## CH3OH + Cl → CH3O + HCl reaction with all species adsorbed on Ir(111)
rev-vdW-DF2 results
remark: this method missed its lab check
activation barrier from the separately adsorbed reactants: 1.37 eV

## Al3Sc (Pm-3m, no. 221), V_Al–N complex
r2SCAN results
remark: not checked against measurements
log10 of the vacancies per host atom needed to trap half of the N (100 °C): -9.9
log10 of the vacancies per host atom needed to trap half of the N (400 °C): -5.8
log10 of the vacancies per host atom needed to trap half of the N (800 °C): -3.8

## clean (100) surface of TiN, reaction [C5H9O2]* + Ru(tmm)(CO)3 → [C5H9O2]Ru(tmm)(CO)2* + CO (Ru(tmm)(CO)3 = tricarbonyl(trimethylenemethane)ruthenium) at a full inhibitor layer of pivalic acid (bound by tBuCOOH → C5H9O2* + ½ H2; 3.9 per nm²), 1.78 nm² supercell
r2SCAN+rVV10 results
remark: not checked against measurements; from a constrained structure, not a true saddle; its electronic state is in doubt; the reference layer relaxed to a lower form
activation barrier (from the adsorbed state): 9.14 eV

## Zn-Hf co-doped wurtzite GaN with 16.7% Zn and 16.7% Hf on the cation sites, (0001) film, 0% biaxial strain, one Ga32Zn8Hf8N48 SQS
r2SCAN results
remark: not checked against measurements
longitudinal sound speed along c at open circuit: 6.48 km/s

## zinc blende Ge0.5Si0.5, point defect Ga_Ge, ordered structure, -1 charge state, defect concentration 1×10²⁰ cm⁻³, electron-phonon scattering neglected
PBEsol (partly with r2SCAN force constants) + T-matrix and Boltzmann transport results
remark: the same calculation in r2SCAN missed its lab check on dopants that give free carriers; the real, disordered material conducts heat much less well
mean phonon-defect scattering rate from the force-constant change alone (0.5 THz): 0.0013 ns⁻¹
mean phonon-defect scattering rate from the force-constant change alone (1 THz): 0.021 ns⁻¹
mean phonon-defect scattering rate from the force-constant change alone (1.5 THz): 0.12 ns⁻¹
mean phonon-defect scattering rate from the force-constant change alone (2 THz): 1.1 ns⁻¹
mean phonon-defect scattering rate from the force-constant change alone (3 THz): 15 ns⁻¹
mean phonon-defect scattering rate from the force-constant change alone (4 THz): 14 ns⁻¹

## bare Cu(111), reaction MoO2Cl2 → MoO2Cl* + Cl*, 0.88 nm² cell
optB88-vdW//r2SCAN+rVV10 results
remark: not checked against measurements
reaction energy (from the separated reactants to the adsorbed products, with the surface annealed): -1.27 eV

## amorphous SiO2 with 4.1 OH per nm², reaction O-H* + Ru(EtCp)2 → O-Ru(EtCp)* + EtCpH (Ru(EtCp)2 = bis(ethylcyclopentadienyl)ruthenium) at a full inhibitor layer of CF3COOH (bound by CF3COOH + OH* → C2O2F3* + H2O; 3.4 per nm²), less one molecule per cell,, 1.45 nm² cell, gas at 10 Pa
transition-state theory on rev-vdW-DF2//r2SCAN+rVV10 results
remark: not checked against measurements; an unconfirmed saddle; one patch of a glass that a learned potential made; the separated products may be too high; the slab has a lower form; with estimated vibrations
log10 of the net rate per site in s⁻¹, ignoring competing reactions (150 °C): -26.4
log10 of the net rate per site in s⁻¹, ignoring competing reactions (250 °C): -22.0
log10 of the net rate per site in s⁻¹, ignoring competing reactions (350 °C): -19.0

## Al7BN8 (Cm, no. 8), point defect As_i, alloy with ordered site occupancies
DD-RSH-CAM results
remark: a lower state may be missing; a further charge may be stable; this method missed its lab check
highest stable charge: 3 e